First-principles data

low-cristobalite SiO2(101) (single-silanol coverage: 4.9 nm⁻²), band of the O-H stretch of hydrogen-bonded OH bonded to Si (the higher in wavenumber of 2 such; one mode per cell) at the reacting site before the step O-Mo(NMe2)3* → O-MoH(NMe2)2* + MeN=CH2 (earlier: Mo(NMe2)4 binds at O-H and loses NMe2 as HNMe2), slab model with a cell area of 1.6 nm² by r²SCAN+rVV10 => avg. bond length (stretching bonds) 0.976 Å, bond-projected interatomic force constant in Cartesian coordinates 43.5 eV/Å², HB length (H...O) 2.04 Å
clean Ge(001)-2×1, band of the Ge-P stretch of PH2 bonded to Ge (one mode per cell) at the reacting site after the step PH3(g) → PH2* + H* (at the two atoms of one dimer (bare Ge and bare Ge)), 2.6 nm² cell by r²SCAN+rVV10 (remark: the product may have lower forms) => avg. bond length (stretching bonds) 2.341 Å, bond-projected interatomic force constant in Cartesian coordinates 8.3 eV/Å²
hydroxylated α-Al2O3(0001), with 15.3 bridging OH per nm², band of the Al-O stretch of OH bonded to two Al (3 modes per cell) at the reacting site after the step O-SiMe3* + Al2Me6 → O-Al2Me5* + SiMe4 (earlier: SiMe3(NMe2) binds at O-H and loses NMe2 as HNMe2), 1.4 nm² cell by r²SCAN+rVV10 (remark: the product may have lower forms) => avg. bond length (stretching bonds) 1.817 Å, bond-projected interatomic force constant in Cartesian coordinates 10.8 eV/Å²
β-Si3N4(0001) with 6.0 NH2/nm² and 6.0 NH/nm², band of the antisymmetric N-H stretch of hydrogen-bonded NH2 bonded to Hf and Si (one mode per cell) at the reacting site after the step N-H* + HfCl4 → N-HfCl3* + HCl, slab model with a cell area of 1.5 nm² by r²SCAN+rVV10 (remark: the product may have lower forms) => avg. bond length (stretching bonds) 1.019 Å, bond-projected interatomic force constant in Cartesian coordinates 38.7 eV/Å², HB length (H...N) 2.11 Å
Si(100)-(2×1), with one NH2 and one H on each dimer, and every NH2 on the same side of the row, band of the antisymmetric N-H stretch of NH2 bonded to Hf and Si (one mode per cell) at the reacting site after the step N-H* + Hf(NEtMe)4 → N-Hf(NEtMe)3* + HNEtMe, 1.2 nm² cell by rev-vdW-DF2 (remark: the product may have lower forms) => avg. bond length (stretching bonds) 1.031 Å
bare Ru(0001), band of the Ru-C stretch of CH2 bonded to C and Ru (mixed with the skeletal bend at CH bonded to two C, Pt and Ru; one mode per cell) at the reacting site after the step Pt(MeCp)Me3 → C9H15Pt* + H* (Pt(MeCp)Me3 dissociates at a C-H bond of the ring's methyl), 1.0 nm² cell by DFT-PBEsol (remark: the product may have lower forms) => avg. bond length (stretching bonds) 2.152 Å
clean (-111) surface of HfO2 in the monoclinic phase, band of the symmetric C-H stretch of CH3 bonded to Si (the higher in wavenumber of 2 such; 2 modes per cell) at the reacting site after the step SiMe3Cl → SiMe3* + Cl*, slab model with a cell area of 1.3 nm² by rev-vdW-DF2 (remark: the product may have lower forms) => avg. bond length (stretching bonds) 1.103 Å
clean (110) surface of molybdenum, band of the antisymmetric C-H stretch of CH3 bonded to C (the highest in wavenumber of 3 such; one mode per cell) at the reacting site after the step ZnEt2 → ZnEt* + Et*, slab model with a cell area of 1.1 nm² by DFT-PBEsol (remark: the product may have lower forms) => avg. bond length (stretching bonds) 1.101 Å
GaN(10-10) with NH2 and H coadsorbed one per site on all first-layer Ga and N atoms respectively, band of the N-H stretch of hydrogen-bonded NH2 bonded to Ga (one mode per cell) at the reacting site after the step N-H* + HfCl4 → N-HfCl3* + HCl, slab model with a cell area of 1.0 nm² by DFT-PBEsol (remark: the product may have lower forms) => avg. bond length (stretching bonds) 1.045 Å
amorphous InGaZnO4 slab bearing 6.9 OH per square nanometer of surface, band of the Si-N stretch of NH bonded to C and Si (mixed with the rock of SiH2 bonded to N and O; one mode per cell) at the reacting site before the step O-SiH2(NHtBu)* + H2O → O-SiH2(OH)* + tBuNH2 (earlier: SiH2(NHtBu)2 binds at O-H and loses NHtBu as tBuNH2), slab model with a cell area of 1.2 nm² by DFT-PBEsol (remark: one small patch, and a learned potential made the glass) => avg. bond length (stretching bonds) 1.761 Å
clean (111) surface of rhodium, band of the symmetric Co-C stretch of CH bonded to two C and Co (one mode per cell) at the reacting site after the step CoCp(CO)2 → Co(C5H5)(CO)* + CO*, slab model with a cell area of 1.0 nm² by r²SCAN+rVV10 (remark: the product may have lower forms) => avg. bond length (stretching bonds) 2.057 Å, bond-projected interatomic force constant in Cartesian coordinates 5.5 eV/Å², band composition (share of the assigned motion) 67 %
OH-terminated monoclinic ZrO2(-111) (4.5 bridging OH nm⁻²), band of the Hf-O stretch of OH bonded to Hf and Zr (mixed with the bend of OH bonded to Hf and Zr; Hf-O stretch of O bonded to Hf and two Zr; one mode per cell) at the reacting site after the step O-H* + HfCl4 → O-HfCl3* + HCl, slab model with a cell area of 1.3 nm² by rev-vdW-DF2 (remark: the product may have lower forms) => avg. bond length (stretching bonds) 2.075 Å